First-principles data

## non-crystalline In–Ga–Zn oxide with [In]:[Ga]:[Zn] = 2:2:1, O atom (bonded to 2 In and 1 Ga at 2.00 to 2.12 Å), non-defective cell, melt-quench realization 6
HSE06 on r²SCAN geometries results
remark: such values missed their lab check; a learned potential made the glass
¹⁷O quadrupole coupling constant (C_Q): 3.64 MHz

## a-InGaZnO₄ at a low density of 5.24 g/cm³, O atom (bonded to 2 In and 2 Zn; 3.32 Å from the defect) at an O vacancy (charge +2; the missing O was bonded to 2 In and 2 Zn; nearest metals Zn at 2.3 Å, In at 2.5 Å, Zn at 3.1 Å, Ga at 3.3 Å and In at 3.3 Å)
HSE06 on r²SCAN geometries results
remark: such values missed their lab check; a learned potential made the glass
¹⁷O quadrupole coupling constant (C_Q): 2.85 MHz

## a-InZnO (In:Zn = 1:5), O atom (bonded to 1 In and 3 Zn at 1.97 to 2.15 Å), non-defective cell, melt-quench realization 1
HSE06 on r²SCAN geometries results
remark: such values missed their lab check; a learned potential made the glass
¹⁷O quadrupole coupling constant (C_Q): 2.29 MHz

## amorphous Ga-Zn oxide (Ga:Zn = 5:1), O atom (bonded to 2 Ga and 2 Zn; 2.84 Å from the defect) at interstitial H (charge +1; as a hydroxyl; nearest metals Zn at 2.4 Å, Ga at 2.6 Å, Ga at 2.6 Å, Zn at 2.8 Å and Zn at 2.8 Å)
LAK on r²SCAN geometries results
remark: such values missed their lab check; a learned potential made the glass
¹⁷O quadrupole coupling constant (C_Q): 3.03 MHz

## amorphous In-Ga-Zn oxide (In:Ga:Zn = 4:1:1), O atom (bonded to 2 In, 1 Ga and 1 Zn at 2.12 to 2.20 Å), defect-free, quenched sample 2
LAK on r²SCAN geometries results
remark: such values missed their lab check; a learned potential made the glass; the sign means little, as η is near 1
¹⁷O quadrupole coupling constant (C_Q): -1.53 MHz

## amorphous Ga-Zn oxide (Ga:Zn = 2:1), O atom (bonded to 2 Ga and 1 Zn; 3.52 Å from the defect) at an O vacancy (charge 0; the missing O was bonded to 3 Ga; nearest metals Ga at 1.4 Å, Ga at 1.6 Å, Ga at 2.3 Å, Zn at 3.2 Å and Ga at 3.3 Å)
LAK on r²SCAN geometries results
remark: such values missed their lab check; a learned potential made the glass
¹⁷O quadrupole coupling constant (C_Q): 5.83 MHz

## non-crystalline In–Ga–Zn oxide with [In]:[Ga]:[Zn] = 1:1:4, O atom (bonded to 1 In, 1 Ga and 2 Zn at 1.86 to 2.46 Å), non-defective cell, melt-quench realization 4
r²SCAN results
remark: such values missed their lab check; a learned potential made the glass
¹⁷O quadrupole coupling constant (C_Q): -3.05 MHz
asymmetry parameter of the nuclear quadrupole interaction: 0.85

## amorphous In-Ga-Zn oxide (In:Ga:Zn = 1:3:2), O atom (bonded to 1 In and 2 Ga; 3.24 Å from the defect) at an O vacancy (charge +2; the missing O was bonded to 2 In and 2 Zn; nearest metals In at 2.0 Å, In at 2.2 Å, Zn at 2.7 Å, Zn at 3.2 Å and Zn at 3.7 Å)
HSE06 on r²SCAN geometries results
remark: such values missed their lab check; a learned potential made the glass
¹⁷O quadrupole coupling constant (C_Q): 4.90 MHz

## a-InZnO (In:Zn = 1:1), O atom (bonded to 3 In and 1 Zn; 3.66 Å from the defect) at interstitial H (charge -1; as a hydroxyl; nearest metals Zn at 2.0 Å, In at 2.4 Å, In at 2.7 Å, In at 2.7 Å and In at 3.0 Å)
r²SCAN results
remark: such values missed their lab check; a learned potential made the glass; metals trap two of the electrons, and in HSE06 such forms are almost never as stable as charge +1
¹⁷O quadrupole coupling constant (C_Q): 2.35 MHz
asymmetry parameter of the nuclear quadrupole interaction: 0.75

## non-crystalline In–Ga–Zn oxide with [In]:[Ga]:[Zn] = 1:3:6, O atom (bonded to 2 Ga and 1 Zn at 1.82 to 2.04 Å) (the lower in coupling of 2 such), non-defective cell, melt-quench realization 1
r²SCAN with semicore states results
remark: such values missed their lab check; a learned potential made the glass
¹⁷O quadrupole coupling constant (C_Q): 5.00 MHz

## non-crystalline In–Ga–Zn oxide with [In]:[Ga]:[Zn] = 10:1:1, O atom (bonded to 3 In and 1 Zn at 1.96 to 2.25 Å), non-defective cell, melt-quench realization 2
HSE06 on r²SCAN geometries results
remark: such values missed their lab check; a learned potential made the glass
¹⁷O quadrupole coupling constant (C_Q): 2.63 MHz

## amorphous In-Ga-Zn oxide (In:Ga:Zn = 1:1:2), O atom (bonded to 1 In and 3 Zn at 1.93 to 2.11 Å), defect-free, quenched sample 6
r²SCAN with semicore states results
remark: such values missed their lab check; a learned potential made the glass
¹⁷O quadrupole coupling constant (C_Q): -2.61 MHz

## a-InZnO (In:Zn = 1:3), O atom (bonded to 2 In and 2 Zn at 1.92 to 2.43 Å), non-defective cell, melt-quench realization 3
LAK on r²SCAN geometries results
remark: such values missed their lab check; a learned potential made the glass
¹⁷O quadrupole coupling constant (C_Q): -2.44 MHz

## amorphous Ga-Zn oxide (Ga:Zn = 1:5), O atom (bonded to 1 Ga and 3 Zn; 2.44 Å from the defect) at an O vacancy holding one H (charge -1; as H on metal; the missing O was bonded to 2 Ga and 1 Zn; nearest metals Ga at 1.7 Å, Zn at 1.8 Å, Ga at 2.5 Å, Zn at 3.1 Å and Zn at 3.3 Å)
HSE06 on r²SCAN geometries results
remark: such values missed their lab check; a learned potential made the glass; metals trap two of the electrons, and in HSE06 such forms are almost never as stable as charge +1; the sign means little, as η is near 1
¹⁷O quadrupole coupling constant (C_Q): 3.23 MHz

## a-GaZnO (Ga:Zn = 1:2), O atom (bonded to 3 Ga at 1.87 to 1.94 Å), non-defective cell, melt-quench realization 1
HSE06 on r²SCAN geometries results
remark: such values missed their lab check; a learned potential made the glass
¹⁷O quadrupole coupling constant (C_Q): 4.47 MHz

## non-crystalline In–Ga–Zn oxide with [In]:[Ga]:[Zn] = 2:1:1, O atom (neighbours In at 2.09 Å (which has 5 O), In at 2.16 Å (6 O), Zn at 2.33 Å (5 O), In at 2.38 Å (6 O); 2.59 Å from the defect) at interstitial H (charge -1; as H on metal; nearest metals Ga at 1.6 Å, Zn at 2.4 Å, In at 2.7 Å, In at 3.3 Å and In at 3.3 Å)
HSE06 on r²SCAN geometries results
remark: such values missed their lab check; a learned potential made the glass; usually not the lowest form at this charge
¹⁷O quadrupole coupling constant (C_Q): 3.79 MHz
asymmetry parameter of the nuclear quadrupole interaction: 0.56

## non-crystalline In–Ga–Zn oxide with [In]:[Ga]:[Zn] = 2:1:2, O atom (bonded to 1 In and 3 Zn; 2.99 Å from the defect) at an O vacancy (charge +2; the missing O was bonded to 1 Ga and 3 Zn; nearest metals Ga at 2.1 Å, Zn at 2.2 Å, Zn at 2.3 Å, Zn at 2.7 Å and Zn at 3.2 Å)
r²SCAN results
remark: such values missed their lab check; a learned potential made the glass; includes a lasting rearrangement of the glass
¹⁷O quadrupole coupling constant (C_Q): -1.21 MHz
asymmetry parameter of the nuclear quadrupole interaction: 0.67

## amorphous Ga2O3, O atom (bonded to 4 Ga; to 3 Ga without the defect; 3.80 Å from the defect) at an O vacancy (charge +2; the missing O was bonded to 3 Ga; nearest metals Ga at 1.9 Å, Ga at 2.0 Å, Ga at 2.1 Å, Ga at 2.7 Å and Ga at 2.9 Å)
LAK on r²SCAN geometries results
remark: such values missed their lab check; a learned potential made the glass
¹⁷O quadrupole coupling constant (C_Q): 3.22 MHz

## non-crystalline In–Ga–Zn oxide with [In]:[Ga]:[Zn] = 3:1:2, O atom (bonded to 1 Ga and 3 Zn; 3.10 Å from the defect) at an O vacancy holding one H (charge +1; as H on metal; the missing O was bonded to 1 In, 1 Ga and 2 Zn; nearest metals Ga at 1.7 Å, In at 2.2 Å, Zn at 2.9 Å, Zn at 3.0 Å and Zn at 3.0 Å)
LAK on r²SCAN geometries results
remark: such values missed their lab check; a learned potential made the glass; includes a lasting rearrangement of the glass
¹⁷O quadrupole coupling constant (C_Q): -3.10 MHz

## non-crystalline In–Ga–Zn oxide with [In]:[Ga]:[Zn] = 5:1:3, O atom (bonded to 4 In; 2.36 Å from the defect) at an O vacancy (charge +2; the missing O was bonded to 4 In; nearest metals In at 2.1 Å, In at 2.4 Å, In at 2.5 Å, In at 2.6 Å and Zn at 3.7 Å)
r²SCAN results
remark: such values missed their lab check; a learned potential made the glass
¹⁷O quadrupole coupling constant (C_Q): 2.48 MHz
asymmetry parameter of the nuclear quadrupole interaction: 0.55

## amorphous In2O3, O atom (bonded to 3 In at 2.07 to 2.13 Å), defect-free, quenched sample 1
r²SCAN results
remark: such values missed their lab check; a learned potential made the glass
¹⁷O quadrupole coupling constant (C_Q): 3.90 MHz
asymmetry parameter of the nuclear quadrupole interaction: 0.53

## non-crystalline In–Ga–Zn oxide with [In]:[Ga]:[Zn] = 1:2:1, O atom (bonded to 1 In and 2 Ga; 3.47 Å from the defect) at an O vacancy (charge +2; the missing O was bonded to 1 In, 1 Ga and 1 Zn; nearest metals Zn at 2.1 Å, Ga at 2.7 Å, In at 2.9 Å, Zn at 3.4 Å and Ga at 3.5 Å)
LAK on r²SCAN geometries results
remark: such values missed their lab check; a learned potential made the glass; includes a lasting rearrangement of the glass
¹⁷O quadrupole coupling constant (C_Q): 5.82 MHz

## a-InGaO (In:Ga = 3:1), O atom (bonded to 2 In and 1 Ga; 3.64 Å from the defect) at interstitial H (charge +1; as a hydroxyl; nearest metals Ga at 2.4 Å, In at 2.5 Å, Ga at 2.5 Å, In at 2.6 Å and In at 3.3 Å)
LAK on r²SCAN geometries results
remark: such values missed their lab check; a learned potential made the glass
¹⁷O quadrupole coupling constant (C_Q): 5.90 MHz

## non-crystalline In–Ga–Zn oxide with [In]:[Ga]:[Zn] = 4:2:3, O atom (bonded to 2 In, 1 Ga and 1 Zn at 1.97 to 2.20 Å), non-defective cell, melt-quench realization 6
HSE06 on r²SCAN geometries results
remark: such values missed their lab check; a learned potential made the glass
¹⁷O quadrupole coupling constant (C_Q): -2.39 MHz